DFT results

## hafnium titanium nitride (HfTi4N4) (I4/m), (0 0 1) facet, 6.3 Å thick layer
DFT-r2SCAN results
density of states within about 0.2 eV of the Fermi level: 0.364 states/eV per atom

## intermetallic CoPt5, (110)-cut slab, ~8 Å thick ({100} of the parent cubic lattice)
DFT-r2SCAN results
density of states within about 0.2 eV of the Fermi level: 1.044 states/eV per atom
spin polarisation near the Fermi level: -14.46 %
largest spin moment on one atom: 2.285 μB

## intermetallic TiNbVIr, (110)-cut slab, roughly 13 Å in thickness, outermost Ir sites occupied by Ru
DFT-PBEsol results
density of states within about 0.2 eV of the Fermi level: 0.892 states/eV per atom

## hafnium germanide (HfGe2) (P6222), (0001) facet, 11.6 Å thick layer
HSEsol results
remark: doubtful
density of states within about 0.2 eV of the Fermi level: 0.397 states/eV per atom

## Ti4AlC2S (P-6m2), (11-20) surface, 7.8 Å film
DFT-r2SCAN results
density of states within about 0.2 eV of the Fermi level: 0.538 states/eV per atom

## intermetallic Ca4ZnAl(1 1 0) surface (P4/mmm), 13.0 Å thick layer
OFR2 results
remark: doubtful
density of states within about 0.2 eV of the Fermi level: 0.800 states/eV per atom

## cesium ruthenium arsenide (CsRu2As2) (I4/mmm), (1 0 1) facet, 3.9 Å thick layer
MGGAC results
remark: doubtful
density of states within about 0.2 eV of the Fermi level: 0.705 states/eV per atom

## intermetallic SrNiCu2(10-10) surface (R-3m), 4.7 Å thick layer
WC results
density of states within about 0.2 eV of the Fermi level: 0.511 states/eV per atom

## Ti2NbCN2 (I4mm), (110) surface, 6.4 Å film
r2SCAN+SOC results
remark: doubtful
density of states within about 0.2 eV of the Fermi level: 0.382 states/eV per atom

## intermetallic CaCuSn(1 0 0) surface (P4/nmm), 4.4 Å thick layer
r2SCAN+D3(BJ)-ATM results
remark: doubtful
density of states within about 0.2 eV of the Fermi level: 0.553 states/eV per atom

## PtNi3 (R-3m), (10-10) surface, 6.0 Å film
DFT (LDA) results
density of states within about 0.2 eV of the Fermi level: 1.894 states/eV per atom
spin polarisation near the Fermi level: -71.67 %
largest spin moment on one atom: 0.804 μB

## intermetallic LaAu2ZnGa2(11-20) surface (P-3m1), 8.7 Å thick layer
DFT-HSE06 results
density of states within about 0.2 eV of the Fermi level: 0.510 states/eV per atom

## intermetallic CaPb(1 0 1) surface (P4/mmm), 11.2 Å thick layer
DFT (LDA) results
remark: doubtful
density of states within about 0.2 eV of the Fermi level: 0.587 states/eV per atom

## hafnium nitride (HfN) (P63/mmc), (10-10) facet, 10.8 Å thick layer
vdW-DF-cx results
density of states within about 0.2 eV of the Fermi level: 0.366 states/eV per atom

## intermetallic Ti2NbAl3(11-20) surface (P-3m1), 6.8 Å thick layer
DFT-PBEsol results
density of states within about 0.2 eV of the Fermi level: 1.001 states/eV per atom

## intermetallic VMo8(1 0 0) surface (I4/mmm), 9.3 Å thick layer
DFT-r2SCAN results
density of states within about 0.2 eV of the Fermi level: 0.842 states/eV per atom

## intermetallic BaPdZnAl(11-20) surface (R3m), 4.4 Å thick layer
DFT-r2SCAN results
density of states within about 0.2 eV of the Fermi level: 0.720 states/eV per atom

## intermetallic MgAgZn2(1 0 0) surface (I-4m2), 8.2 Å thick layer
DFT-PBEsol results
density of states within about 0.2 eV of the Fermi level: 0.349 states/eV per atom

## scandium carbide (Sc2C) (P-3m1), (11-20) facet, 11.5 Å thick layer
HSEsol results
density of states within about 0.2 eV of the Fermi level: 0.500 states/eV per atom

## intermetallic FeCo8(1 0 0) surface (I4/mmm), 7.4 Å thick layer
DFT-HSE06 results
remark: doubtful: the run may have ended in a false, metastable or unconverged electronic or spin state
density of states within about 0.2 eV of the Fermi level: 0.248 states/eV per atom
spin polarisation near the Fermi level: -19.18 %
largest spin moment on one atom: 3.187 μB

## intermetallic HgTl(1 1 0) surface (Pm-3m), 8.0 Å thick layer
SG4 results
density of states within about 0.2 eV of the Fermi level: 0.478 states/eV per atom

## nickel copper selenide (Ni4CuSe8) (F-43m), (0 0 1) facet, 9.9 Å thick layer
r2SCAN+rVV10 results
density of states within about 0.2 eV of the Fermi level: 0.494 states/eV per atom

## Mg4HfAg5 (P4/mmm), (101) surface, 12.5 Å film
DFT-r2SCAN results
density of states within about 0.2 eV of the Fermi level: 0.468 states/eV per atom

## titanium silver sulfide (Ti3AgS6) (R-3), (11-20) facet, 5.8 Å thick layer
DFT-PBEsol results
density of states within about 0.2 eV of the Fermi level: 0.760 states/eV per atom